Task: estimate the DFT-PBEsol result for MgZnC2N4 in R-3m, No. 166 ((2,2) superlattice).
Answer: CBM effective mass 1.13 mₑ

Q: What does DFT-r2SCAN give for CrB-type vanadium monoboride?
A: The D(E) averaged from about 0.4 eV below to about 0.4 eV above E_F is 0.305 states/eV per atom.

Q: What does DFT-r2SCAN give for δ′-niobium(III) nitride?
A: The cell length a is 2.970 angstrom, the cell parameter along the c axis is 5.581 angstrom, the density is 8.330 g cm⁻³, the mean distance to the closest neighbouring atom is 2.211 angstrom and the mean nearest-neighbour (NN) distance of niobium for a coordination number of 6 is 2.211 angstrom.
When NbN (P63/mmc) is measured, a = 2.968, c = 5.535 Å (δ', anti-NiAs type, nominal formula, NbNx). When NbN (cubic, Fm-3m) is measured, the density is 8360 kg/m³, or 8.36 g/cm³.

Task: estimate the DFT-r2SCAN result for MnPd4Ni3 in I4/mmm (remark: doubtful: it includes the strain energy of another functional's geometry).
Answer: enthalpy of formation -0.12 eV atom⁻¹

Q: What does TM give for CsRbH2Te2 in P21/m, No. 11 ((2,2) superlattice)?
A: The atomic volume is 34.9 Å3/atom.

Q: What does DFT-PBEsol give for HfTaMn2 in P4/mmm, No. 123 (remark: doubtful: two programs disagree under PBEsol)?
A: The RI at 589 nm is 4.421, the extinction coefficient k at 589 nm is 3.798 and the extinction coefficient k at 193 nm is 2.997.

Q: What does DFT-HSE06 give for Ni4BC in P-3m1, No. 164 ((2,2) superlattice)?
A: The computed energy gap is 0.00 eV.

Task: estimate the SCAN+rVV10 result for Zr2CuAsP in P3m1, No. 156 ((4,4) superlattice) (remark: doubtful: it includes the strain energy of another functional's geometry).
Answer: enthalpy of formation -1.03 eV atom⁻¹

Task: estimate the DFT-PBEsol result for YGaGe2 in P4/mmm.
Answer: atomic volume 19.0 Å3/atom

Task: estimate the SevenNet-l3i5 (machine-learned potential) result for CoNiAlSi2 in P2/m, No. 10 ((1,1) superlattice).
Answer: enthalpy of formation -0.53 eV atom⁻¹

Task: estimate the HISS result for Pt2CoNi2Al3 in R3m, No. 160.
Answer: computed energy gap 0.00 eV

Q: What does DFT-r2SCAN give for CaPd2SiP in I4mm?
A: The D(E) averaged from about 0.4 eV below to about 0.4 eV above E_F is 0.411 states/eV per atom.